Computed values

1. In_Hf point defect close to the interface of amorphous HfO2 on amorphous In3GaZn2O8, interface 1, depth 1.2 Å into a-HfO2, 6 oxygen neighbors: r²SCAN (remark: one site in one model; shallow levels aren't counted) q for E_VBM ≤ E_F ≤ E_CBM in a-In3GaZn2O8 -1 e